Simulation summary

According to isotropic Eliashberg theory in PBEsol, YbPdTl (P-62m) has a superconducting transition temperature from isotropic Eliashberg theory of 0.0 K.
According to an independent-particle absorption spectrum (r2SCAN+rVV10, shifted to HSE06's gap), InSiTe3 (R-3) (gap: HSE06, wavelength: 589, thickness: 50) has a theoretical absorption onset relative to the band gap of 0.15 eV, a variation of the optical absorption onset with polarisation of 0.16 eV, an α at λ = 589 nm of 16.82 per μm, a photovoltaic efficiency limit for an absorber thickness of 50 nm of 17.8 %, a refractive index at 589 nm of 3.85 and a Δn(589 nm) of 0.563.
According to r2SCAN+rVV10, K2SnS3 (Cmc2_1) has a minimum optical phonon frequency at q = 0 of 50 cm-1 and a highest phonon frequency at Γ with the non-analytical term correction of 395 cm-1.
Experimentally, LiCl (Fm-3m) has an electronic permittivity of 2.75. At the DFT (r2SCAN) level, LiCl (Pm-3m) shows a high-frequency relative permittivity of 2.93.
At the DFT (r2SCAN) level, NaMnAs (P4/nmm) shows a mh* along the heaviest direction of 10.77 m₀, an energy separation between the highest and second-highest valence bands at the VBM k-point of 0.00 eV, a minimum interband spacing to the next-higher band over near-edge electron states of 0.00 eV and a smallest energy separation to the next band among states near the valence band maximum of 0.00 eV.
At the DFT (r2SCAN) level, skutterudite BaFe4Sb12 shows a net spin moment of 0.00 Bohr magnetons per atom.
According to DFT-PBE, YPd2As2 (I4/mmm) has a theoretical band gap Eg of 0.00 eV.
According to r2SCAN+rVV10, LaIn2I5 (Amm2) has a conduction-band effective mass of 4.98 m₀.